{"compound": "TiAuZnAl", "space_group": "Pmmm", "system": "on the lattice of TiAuZnGa", "method": "SG4", "D(E) averaged from about 0.2 eV below to about 0.2 eV above E_F [states/eV per atom]": 0.539, "avg. Fermi velocity v_F [10⁵ m/s]": 4.525}
{"compound": "tetragonal TiHf2SiO8", "space_group": "I-4m2, no. 119", "system": "under an applied pressure of 6 GPa", "method": "DFT-PBEsol", "remark": "without LO-TO splitting", "maximum zone-center phonon frequency (no LO-TO splitting) [cm⁻¹]": 987}
{"compound": "ScAgZn2", "space_group": "Fm-3m", "method": "r²SCAN-L", "formation energy per atom [eV atom⁻¹]": -0.25}
{"compound": "wurtzite CdSe", "space_group": "P63mc", "system": "at 8 GPa", "method": "GW (G₀W₀@PBE)", "calculated E_g [eV]": 1.54, "measured": "CdSe (α, P63mc) at ambient pressure: band gap 1.74 eV (298 K)"}
{"compound": "orthorhombic calcium cobalt gold germanide (CaCoAuGe2)", "space_group": "F222, no. 22", "method": "DFT (LDA)", "magnetic moment [μB/atom]": 0.22}
{"compound": "monoclinic iron nickel boride (Fe2NiB2)", "space_group": "P2/m, no. 10", "method": "DFT-r2SCAN", "length of lattice vector a [Å]": 2.922, "length of lattice vector b [Å]": 2.927, "unit cell dimension c [Å]": 5.354, "calculated density [g/cm³]": 7.236, "mean NN distance [Å]": 1.986, "average bond length from Ni to its 2 closest atoms [Å]": 2.073}
{"compound": "hexagonal lutetium copper germanide (LuCuGe)", "space_group": "P63/mmc, no. 194", "system": "same cell size and shape as LuCuSi", "method": "DFT-PBEsol", "D(E) averaged from about 0.2 eV below to about 0.2 eV above E_F [states/eV per atom]": 0.342}
{"compound": "monoclinic hafnium zirconium vanadium nitride (Hf2ZrVN2)", "space_group": "Pm, no. 6", "method": "SevenNet-l3i5 (machine-learned potential)", "frequency of the lowest Γ-point optical mode (negative values denote imaginary frequencies) [cm⁻¹]": 49.61}
{"compound": "rhombohedral Al2Ga3P2Sb3", "space_group": "R3m, no. 160", "system": "+1% (0001) biaxial strain", "method": "PET-OMAD-S (machine-learned potential)", "atomic volume [Å3/atom]": 25.3}
{"compound": "tetragonal indium gallium aluminum phosphide (InGa2AlP4)", "space_group": "P-42m, no. 111", "system": "+1% equibiaxial strain in (001), other strain components zero", "method": "DFT-PBEsol", "frequency of the lowest Γ-point optical mode (negative values denote imaginary frequencies) [cm⁻¹]": 80.22}
{"compound": "hexagonal barium lithium silicide (BaLiSi)", "space_group": "P63/mmc, no. 194", "method": "AM05", "atomic volume [Å3/atom]": 27.7}
{"compound": "cubic intermetallic Pd3In", "space_group": "Pm-3m, no. 221", "system": "uniaxial [001] strain of +1%", "method": "DFT (LDA)", "atomic volume [Å3/atom]": 15.2}
{"compound": "RbPbIrH6", "space_group": "F-43m", "method": "DFT-PBEsol", "remark": "doubtful", "hole effective mass (harmonic mean over directions) [m₀]": 1.149}
{"compound": "tetragonal yttrium indium arsenide (YIn4As5)", "space_group": "I-4m2, no. 119", "method": "PET-OMat-S (machine-learned potential)", "atomic volume [Å3/atom]": 30.6}
{"compound": "tetragonal Ni4Ru2PtIrSi4", "space_group": "I4mm, no. 107", "method": "DFT-r2SCAN", "remark": "doubtful: the cells may be in different spin or electronic states, so their differences needn't come from the stated change", "calculated density [g/cm³]": 10.55, "mean NN distance [Å]": 2.327}
{"compound": "rhombohedral SbTlF6", "space_group": "R-3, no. 148", "method": "DFT-HSE06", "calculated direct gap E_g,dir [eV]": 6.165, "hole effective mass (harmonic mean over directions) [m₀]": 1.960, "Hill shear modulus [GPa]": 2.98, "Hill Young's modulus E_H [GPa]": 7.23, "elastic stiffness coefficient c11 [GPa]": 8.09, "elastic stiffness coefficient c12 [GPa]": 0.19}
{"compound": "cubic hafnium tin oxide (Hf3SnO8)", "space_group": "P-43m, no. 215", "method": "DFT-PBEsol", "remark": "without LO-TO splitting", "maximum zone-center phonon frequency (no LO-TO splitting) [cm⁻¹]": 713}
{"compound": "tetragonal intermetallic WTaMoRu", "space_group": "P4mm, no. 99", "method": "DFT-PBEsol", "Debye characteristic temperature from elastic data [K]": 377.1}
{"compound": "ZrTiSn", "space_group": "P4/nmm", "method": "DFT-r2SCAN", "ρ(300 K) [μΩ cm]": 45.7}
{"compound": "monoclinic Ga3AlN3As", "space_group": "Cm, no. 8", "method": "SevenNet-l3i5 (machine-learned potential)", "frequency of the lowest Γ-point optical mode (negative values denote imaginary frequencies) [cm⁻¹]": 72.58}
{"compound": "orthorhombic magnesium vanadium oxide (Mg3V2O8)", "space_group": "Cmce, no. 64", "system": "-1% (001) biaxial strain", "method": "PET-MAD-S 1.6+D3(BJ) (machine-learned potential)", "atomic volume [Å3/atom]": 10.7}
{"compound": "hexagonal intermetallic Ti4Ni3", "space_group": "P6/mmm, no. 191", "method": "BLYP", "remark": "doubtful: it includes the strain energy of another functional's geometry", "formation energy per atom [eV atom⁻¹]": -0.33}
{"compound": "orthorhombic Rb4CsI4Cl", "space_group": "Immm, no. 71", "method": "DFT-PBEsol", "formation energy per atom [eV atom⁻¹]": -1.71}
{"compound": "cubic Ca6GeO8", "space_group": "Fm-3m, no. 225", "method": "PET-OMat-S+D3(BJ) (machine-learned potential)", "K_0 [GPa]": 109}